formula; symmetry; system; functional; remark; surface formation energy [J/m²]
AlMg4Pt5(110) surface; P4/mmm; film 8.3 angstroms in thickness; hybrid DFT (HSE06); doubtful: it includes the strain energy of another functional's geometry; 1.54
Al4As3InSb2(010) surface; Imm2; film 6.3 angstroms in thickness; PET-OMAD-S (machine-learned potential); -; 0.66
Pd2PtSe3Te3(11-20) surface; P3m1; film 3.9 angstroms in thickness; PET-OMat-S (machine-learned potential); -; 0.37
LuO3Y(0001) surface; R-3; film 19.8 angstroms in thickness; DFT (PBEsol); -; 1.52
sodium nickel dioxide(100) surface; Pmmn; film 4.2 angstroms in thickness; DFT (r2SCAN); -; 1.91
NiPtZn3(010) surface; C2/c; film 13.6 angstroms in thickness; DFT (PBEsol); -; 1.14
AgInPtSc(110) surface; F-43m; film 4.7 angstroms in thickness; r²SCAN+SOC; doubtful: it includes the strain energy of another functional's geometry; 1.13
CaIn2Pd(001) surface; Cmcm; film 7.7 angstroms in thickness; DFT (PBEsol); -; 1.14
MgCu5; R32; (10-10) surface, 3.9 Å film; DFT (r2SCAN); -; 1.54
Ag2GeHgS2Se2(110) surface; Fmm2; film 5.8 angstroms in thickness; DFT (r2SCAN); -; 0.42
Mg13Mn(100) surface; C2/m; film 12.3 angstroms in thickness; PET-OMat-S (machine-learned potential); not the ground state; 0.63
Au3Co2Ti3(10-10) surface; P-62m; film 11.8 angstroms in thickness; HSEsol; doubtful: it includes the strain energy of another functional's geometry; 2.76
Nb2Pd(100) surface; Fmmm; film 3.6 angstroms in thickness; hybrid DFT (HSE06); doubtful: it includes the strain energy of another functional's geometry; 2.41
Ni2SiSr(100) surface; Pmmn; film 6.0 angstroms in thickness; hybrid DFT (HSE06); doubtful: it includes the strain energy of another functional's geometry; 1.32
AuCu2In4; C2/m; (100) surface, 3.6 Å film; r²SCAN+SOC; -; 0.90
HfWSi; Pnma; (100) surface, 10.3 Å film; PET-MAD-S 1.6 (machine-learned potential); -; 3.40
BaCu2Ga5(010) surface; Immm; film 17.7 angstroms in thickness; PET-OMat-S (machine-learned potential); -; 0.76
MgZr(110) surface; P4/nmm; film 10.8 angstroms in thickness; vdW-DF3-opt1; doubtful: it includes the strain energy of another functional's geometry; 1.42
AgAuIn(110) surface; I4mm; film 4.5 angstroms in thickness; OFR2; doubtful: it includes the strain energy of another functional's geometry; 0.70
Al2PtSiSr(100) surface; I4mm; film 8.4 angstroms in thickness; SCAN+rVV10; doubtful: it includes the strain energy of another functional's geometry; 1.36
CoPTi(001) surface; Pnma; film 10.2 angstroms in thickness; HISS; doubtful: it includes the strain energy of another functional's geometry; 3.09
CuK2NbSe4(100) surface; Fddd; film 5.7 angstroms in thickness; r²SCAN+D3(BJ)-ATM; doubtful: it includes the strain energy of another functional's geometry; 0.97
CaMgAl; P-62m; (10-10) surface, 20.3 Å film; DFT (PBEsol); -; 0.97
Rh4Ni; R-3m; (10-11) surface, 9.2 Å film; MACE-MPA-0 (machine-learned potential); -; 2.26